compound	symmetry	method	energy of mixing from Al2O3 and Ga2O3 in the C2/m structure [meV/atom]
monoclinic AlGaO3	-	DFT (PBE)	-6.753
Al3GaO6	Cm	MACE-MPA-0+D3(BJ) (machine-learned potential)	1.879